We ran PBEsol on interstitial O in a stack of amorphous SiO$_{2}$ between Ru(0001) electrodes with 1.1 more O per nm² (1.2 Å from the outermost electrode layer at interface 1, areal density 10.5×10¹³ cm⁻²) (remark: one site in one model) and found that its number of electrons donated to the metal gate by the defect, Bader partitioning is -0.85 and its charge state of the O atom by Bader charge partitioning is -0.86 e.